Simulation summary

- ScAlN₂ (scandium aluminum nitride) (space group R3̄m): TASK calculated min. direct gap minus Eg (TASK mGGA) 1.90 eV
- LaNiSb₂ (lanthanum nickel antimonide) (space group P4/nmm), (1 0 1) surface plane, non-spin-polarized: r2SCAN+rVV10 work function φ 4.41 eV